DFT results

Pd5Ag3 in Fmmm by DFT-r2SCAN => cell length a 5.578 Å, lattice constant b 8.095 Å, lattice constant c 11.14 Å, density 11.30 g cm⁻³, average nearest-neighbor distance 2.766 Å, minimum distance between any two atoms 2.758 Å
Cu2HfSSe2 in P-1, triclinic, neutral vacancy on the Se sublattice (V_Se) (4-fold site), 24-atom cell, from the pure elements by DFT-r2SCAN => defect formation energy 3.08 eV
ordered BaSr0.5Ca0.5Bi in P-4m2, tetragonal by DFT (LDA) => density of electronic states g(E) within roughly 0.4 eV on either side of the Fermi level 1.179 states/eV per atom, alloy formation enthalpy from the P4/nmm parent compounds BaCaBi and BaSrBi 8.436 meV per atom
PtCu6(10-11) surface in R-3, rhombohedral, 12.9 Å film by r2SCAN+SOC (remark: doubtful: it includes the strain energy of another functional's geometry) => surface energy σ 1.82 J/m2
ZrAuIn(10-10) surface in P-62m, hexagonal, 12.4 Å film by r2SCAN+SOC (remark: doubtful: it includes the strain energy of another functional's geometry) => surface energy σ 1.58 J/m2
BaMg3(110) surface in Fm-3m, cubic, 5.5 Å film by PET-MAD-S 1.6 (machine-learned potential) => surface energy σ 0.38 J/m2
Ge7Si3 in I-4m2, Sb substituting for Ge (site 3 of 4), 1 in 21 by DFT-PBEsol => ΔE_sub 0.97 eV
SrH4N2(001) surface in I41/amd, tetragonal, 5.5 Å film by PBEsol+D3(BJ) (remark: doubtful: it includes the strain energy of another functional's geometry) => surface energy σ 0.56 J/m2
Cd4HgSe5 in I-4m2 by mBEEF => electron effective mass 0.08 m_e
Ti2Co3Ge in P63/mmc, hexagonal, Al dopant on a Ge site (Al_Ge), 1 in 6 by DFT-HSE06 (remark: doubtful: it includes the strain energy of another functional's geometry) => ΔE_sub 0.39 eV
B4P2AsSb in Pmm2, neutral B vacancy (next to 2 As and 2 P), 32-atom cell by DFT-PBEsol (remark: doubtful: the moment doesn't fit the electron count, so bands are partly filled on this k-mesh) => total magnetic moment per cell 1.736 μ_B, maximum local spin moment 0.114 μ_B
NbRhAl2(110) surface in P4/mmm, tetragonal, 8.3 Å film by DFT (LDA) (remark: doubtful: it includes the strain energy of another functional's geometry) => surface energy σ 2.18 J/m2